Crystal; System; Method; Remark; Result
B2H6 adsorbed on bare amorphous InGaZnO4; coverage 0.86 per nm², intact; RPBE-D3//r2SCAN+rVV10; "not checked against measurements; one small patch, and a learned potential made the glass; at best metastable, as a reacted form is lower in r2SCAN+rVV10"; binding energy to the surface (negative if bound) -0.63 eV
adsorbed CH2CHCCH on Ni–Si-terminated NiSi(010) (lattice constants ordered b < a < c); -; rev-vdW-DF2; this method missed its lab check; "ΔE_ads (negative for stable adsorption) -3.46 eV; ΔE_form (ref. CH4(g) and H2(g)) 3.44 eV"
AlMe2Cl adsorbed on the bare GaP(110) surface; coverage 0.80 × 10¹⁴ cm⁻², molecular state; rev-vdW-DF2//r2SCAN+rVV10; "the same calculation in r2SCAN+rVV10 missed its lab check; counts from the monomer, though the vapour can be largely dimers"; binding energy to the surface (negative if bound) -1.57 eV
SiH3Cl/TiN(100), clean surface; coverage 0.86 × 10¹⁴ cm⁻², molecular state; rev-vdW-DF2; "the same calculation in r2SCAN+rVV10 missed its lab check; the program warned about an electronic state; at best metastable, as a reacted form is lower in r2SCAN+rVV10"; binding energy to the surface (negative if bound) -0.68 eV